Simulation summary

With WC, we obtain for the Ga5As4Sb (11-20) surface (R3m) (film 4.1 angstroms in thickness) (remark: doubtful: it includes the strain energy of another functional's geometry) a surface formation energy of 0.51 J/m2.
Calculations on the Al2NP (11-20) surface (P3m1) (film 6.9 angstroms in thickness) with PBEsol yield a surface formation energy of 0.48 J/m2.
Calculations on the (110) surface of anatase-type SnO2 (I41/amd) (7.1 Å film) with r2SCAN (remark: doubtful: it includes the strain energy of another functional's geometry) yield a surface formation energy of 1.64 J/m2.
Calculations on the Ga3InAs3Sb (0 1 0) surface (Cm) (film 8.3 angstroms in thickness) with PET-OMAD-S (machine-learned potential) yield a surface formation energy of 0.52 J/m2.
Calculations on the Ta2BP (11-20) surface (R-3m) (film 10.0 angstroms in thickness) with SevenNet-0 (machine-learned potential) yield a surface formation energy of 2.38 J/m2.
Calculations on the PbTaS2 (11-20) surface (P6_3/mmc) (film 4.9 angstroms in thickness) with r²SCAN+rVV10 (remark: doubtful: it includes the strain energy of another functional's geometry) yield a surface formation energy of 1.27 J/m2.
With EAM (force field), we obtain for the (110) surface of CoAg (P4/nmm) (5.8 Å film) a surface formation energy of 1.28 J/m2.
With MACE-MPA-0 (machine-learned potential), we obtain for the Si2CGe (1 0 0) surface (Pmn2_1) (film 11.7 angstroms in thickness) a surface formation energy of 0.77 J/m2.
Calculations on the AlGaNAs (11-20) surface (P3m1) (film 9.0 angstroms in thickness) with MACE-MPA-0 (machine-learned potential) yield a surface formation energy of 0.23 J/m2.
With PBE, we obtain for the GaIn2P3 (1 0 0) surface (I-4m2) (film 4.1 angstroms in thickness) a surface formation energy of 0.48 J/m2.
With r2SCAN, we obtain for the (0 0 1) face of manganese (Mn) (Fm-3m) (film 14.0 angstroms in thickness) (remark: doubtful: it includes the strain energy of another functional's geometry) a surface formation energy of 3.66 J/m2.
With PET-MAD-S 1.6 (machine-learned potential), we obtain for the (001) surface of rock-salt LiCl (Fm-3m) (5.1 Å film) a surface formation energy of 0.17 J/m2.
With PW91, we obtain for the (001) surface of rock-salt ZrN (Fm-3m) (4.6 Å film) (remark: doubtful: it includes the strain energy of another functional's geometry) a surface formation energy of 1.47 J/m2.
With PET-OMat-S (machine-learned potential), we obtain for the Co5Ru (1 0 0) surface (C2/m) (film 12.2 angstroms in thickness) a surface formation energy of 2.17 J/m2.
With PBEsol, we obtain for the Al3CuPtTi (0 1 0) surface (Amm2) (film 3.7 angstroms in thickness) a surface formation energy of 1.86 J/m2.
Calculations on the (001) surface of MnP-type NiSi (Pnma) (11.0 Å film) with RPBE (remark: doubtful: it includes the strain energy of another functional's geometry) yield a surface formation energy of 1.67 J/m2.